Mg3Co5Ni4B6 [P2]
functional: DFT-r2SCAN
volume per atom: 9.7 Å³ per atom